{"compound": "tetragonal GeSb2Se4", "space_group": "I-4m2, #119", "method": "HSE06", "remark": "doubtful: it includes the strain energy of another functional's geometry", "ΔH_f [eV/atom]": -0.1}
{"compound": "trigonal ordered Mg0.25Zn0.75Se0.75Te0.25", "space_group": "P3m1, #156", "method": "PET-OMAD-S+D3(BJ) (machine-learned potential)", "lowest Γ-point phonon frequency excluding acoustic modes (imaginary reported as negative) [cm^-1]": 31.89}